Calculated properties

SrAgIrF6 (space group P-31c) by r2SCAN => splitting of the top two valence bands 0.00 eV
RbNaSe (space group P4/nmm) by r2SCAN+rVV10 => splitting of the top two valence bands 0.00 eV